Formula; Symmetry; Method; HSE06 lowest direct band gap minus fundamental band gap, both including spin–orbit coupling [eV]
SnH6S2Cl6; No. 198; HSE06 with spin-orbit coupling; 0.00